Task: estimate the r2SCAN result for hafnium cobalt arsenide (HfCoAs) (Pnma).
Answer: Δa/a (%) per 1% ΔV/V 0.36, percent change in lattice parameter b per 1% change in volume 0.31 and Δc/c$_{0}$ in percent at a ΔV/V$_{0}$ of 1% 0.32

Q: What does r2SCAN give for calcium zinc oxide (Ca$_{4}$ZnO$_{5}$) (I4)?
A: The high-frequency dielectric constant is 3.77, the ionic dielectric constant is 18.0, the real part of the refractive index is 1.94, the birefringence is 0.011, the normal-incidence reflectivity from ε$_{∞}$ is 0.103 and the electronic polarizability volume is 14.9 Å³ per formula unit.